| compound | system | functional | remark | lower bound on the uptake rate on Cu(111) relative to that on ZrO2 at 150 °C, as log10 | lower bound on the uptake rate on Cu(111) relative to that on ZrO2 at 250 °C, as log10 | lower bound on the uptake rate on Cu(111) relative to that on ZrO2 at 350 °C, as log10 | upper limit of log10(R_Cu(111)/R_ZrO2) for uptake at 150 °C | upper limit of log10(R_Cu(111)/R_ZrO2) for uptake at 250 °C | upper limit of log10(R_Cu(111)/R_ZrO2) for uptake at 350 °C |
|---|---|---|---|---|---|---|---|---|---|
| bare Cu(111) versus hydroxylated monoclinic ZrO2(-111), with 4.5 bridging OH per nm² | initial uptake of HfCl4 with no inhibitor, precursor at 10 Pa | transition-state theory on optB88-vdW//r2SCAN+rVV10 (no better than guessing on published processes) | r2SCAN+rVV10 missed its lab check on sticking probabilities; first steps on ideal surfaces, not a film's selectivity; the limits are for a further step that takes 1 s or no time; this approach missed its lab check on selectivity; uptake on ZrO2 may be too high | -8.1 | -9.6 | -10.6 | 0.0 | 0.0 | 0.0 |